Calculated properties

At the r2SCAN+rVV10 level, antipolar Pbca-HfO2 with 12.5% of the host cations replaced by europium and 3.12% of the oxygen sites left vacant to compensate (no applied stress, one SQS realization with cell contents Hf28Eu4O62) shows a mean Bader charge of Eu of 2.21 e, a mean Bader charge of Hf of 2.72 e and a mean Bader charge of O of -1.37 e.

According to r2SCAN+rVV10, Pca2₁ HfO2 with 18.8% Eu on cation sites, compensated by vacancies on 4.69% of O sites (no applied stress, one SQS realization with cell contents Hf26Eu6O61) (remark: the polar phase is strongly distorted; a more distorted form of the stress-free polar phase is lower) has a mean Bader charge of Eu of 2.21 e, a mean Bader charge of Hf of 2.72 e and a mean Bader charge of O of -1.38 e.